Simulation summary

* F adlayer on the Si-terminated CoSi2(111) surface, surface cell area 1.12 nm²: rev-vdW-DF2 (remark: not checked against measurements; the surface itself rearranges; the thin slab's top layer has slid) adsorbate formation energy averaged over the layer, 8.1 nm⁻², with the chemical potential set by F2(g) -3.99 eV
* CN adsorbed on Cu(111), surface cell area 0.9 nm²: optB88-vdW//rev-vdW-DF2 (remark: the surface itself rearranges; at best metastable in rev-vdW-DF2) adlayer energy of formation normalized per adsorbate, 6.7 adsorbates per nm², reference gases CH4, NH3 and H2 2.78 eV
* atomic H overlayer on Ni-terminated δ-Ni2Si(100), with axes b < a < c, surface cell area 1.05 nm²: rev-vdW-DF2 (remark: not checked against measurements; at best metastable in rev-vdW-DF2) adsorbate formation energy averaged over the layer, 15.3 nm⁻², with the chemical potential set by H2(g) -0.11 eV
* CH3CH(CH3)O adlayer on the Al-terminated γ-TiAl(110) surface, surface cell area 1.37 nm²: RPBE//rev-vdW-DF2 (remark: not checked against measurements) adlayer energy of formation normalized per adsorbate, 0.7 adsorbates per nm², reference gases CH4, H2O and H2 1.84 eV, adlayer energy of formation normalized per adsorbate, 1.5 adsorbates per nm², reference gases CH4, H2O and H2 1.85 eV, adlayer energy of formation normalized per adsorbate, 2.2 adsorbates per nm², reference gases CH4, H2O and H2 1.98 eV, adlayer energy of formation normalized per adsorbate, 2.9 adsorbates per nm², reference gases CH4, H2O and H2 1.95 eV, adlayer energy of formation normalized per adsorbate, 3.7 adsorbates per nm², reference gases CH4, H2O and H2 2.03 eV, adlayer energy of formation normalized per adsorbate, 4.4 adsorbates per nm², reference gases CH4, H2O and H2 2.14 eV
* Sc/Si-terminated ScSi(010) surface with a layer of adsorbed CH3O (lattice parameters c < a < b), surface cell area 1.16 nm²: r2SCAN+rVV10//rev-vdW-DF2 (remark: not checked against measurements) adlayer energy of formation normalized per adsorbate, 0.9 adsorbates per nm², reference gases CH4, H2O and H2 -0.64 eV, adlayer energy of formation normalized per adsorbate, 2.6 adsorbates per nm², reference gases CH4, H2O and H2 -0.65 eV
* Br/Rh(111) adlayer system with atomic Br, surface cell area 1.01 nm²: RPBE//rev-vdW-DF2 (remark: lies above a mixture of thinner and denser layers in rev-vdW-DF2) adsorbate formation energy averaged over the layer, 9.9 nm⁻², with the chemical potential set by Br2(g) -0.69 eV
* F/Mo(111) adlayer system with atomic F, surface cell area 1.2 nm²: RPBE//rev-vdW-DF2 adsorbate formation energy averaged over the layer, 0.8 nm⁻², with the chemical potential set by F2(g) -4.04 eV, adsorbate formation energy averaged over the layer, 2.5 nm⁻², with the chemical potential set by F2(g) -3.95 eV, adsorbate formation energy averaged over the layer, 5.8 nm⁻², with the chemical potential set by F2(g) -4.00 eV, adsorbate formation energy averaged over the layer, 8.3 nm⁻², with the chemical potential set by F2(g) -3.90 eV, adsorbate formation energy averaged over the layer, 11.6 nm⁻², with the chemical potential set by F2(g) -3.57 eV, adsorbate formation energy averaged over the layer, 14.1 nm⁻², with the chemical potential set by F2(g) -3.35 eV
* an adlayer of Cp on Ru(10-15), 1.69 nm² cell: r2SCAN+rVV10//rev-vdW-DF2 (remark: not checked against measurements) E_f per adsorbate at 4.1 nm⁻² (average, referenced to CH4(g) and H2(g)) 4.92 eV
* CH adlayer on Si-terminated NiSi2(111), surface cell area 1.15 nm²: optB88-vdW//rev-vdW-DF2 (remark: not checked against measurements; the surface itself rearranges; may be far too high, as forms that rebuild the surface were set aside) E_f per adsorbate at 7.8 nm⁻² (average, referenced to CH4(g) and H2(g)) 1.58 eV
* an adlayer of Cp on Hf/N-terminated HfN(100), 1.54 nm² cell: r2SCAN+rVV10//rev-vdW-DF2 (remark: not checked against measurements; the program warned about an electronic state) E_f per adsorbate at 3.2 nm⁻² (average, referenced to CH4(g) and H2(g)) 4.73 eV, E_f per adsorbate at 3.9 nm⁻² (average, referenced to CH4(g) and H2(g)) 5.03 eV, E_f per adsorbate at 4.5 nm⁻² (average, referenced to CH4(g) and H2(g)) 5.22 eV
* CN adlayer on Si-terminated NbSi2(10-12), surface cell area 1.53 nm²: RPBE//rev-vdW-DF2 (remark: not checked against measurements; the surface itself rearranges; at best metastable in rev-vdW-DF2; may be far too high, as forms that rebuild the surface were set aside) adlayer energy of formation normalized per adsorbate, 13.0 adsorbates per nm², reference gases CH4, NH3 and H2 3.18 eV
* CHC adlayer on Si-terminated Mo5Si3(110), surface cell area 1.01 nm²: RPBE//rev-vdW-DF2 (remark: not checked against measurements; the surface itself rearranges; lies above a mixture of thinner and denser layers in rev-vdW-DF2) E_f per adsorbate at 6.0 nm⁻² (average, referenced to CH4(g) and H2(g)) 3.99 eV